Computed values

Crystal & System & Theory & Hydrogen–aluminum bond distance in the defect center [Å] \\
\hline
alpha-aluminium oxide & H$_{\mathrm{i}}$–Zr$_{\mathrm{Al}}$ pair, C3 geometry, q = -1 & PBEsol at r2SCAN's lattice & 1.705 \\